Calculated properties

Si(100)-(2×1) slab fully H-capped at the dimers, one H per dimer atom, etch step (*Si)2(*SiH)SiH + H2O2(g) → (*Si)2SiH(OH) + *SiH(OH) (H2O2 breaking the Si-Si dimer bond), 1.18 nm² supercell | RPBE//r²SCAN+rVV10 (remark: not checked against measurements) | energy of adsorption before the reaction step (negative if bound): 0.11 eV | reaction energy ΔE = E(product) − E(separated reactants), most favorable site found: -4.32 eV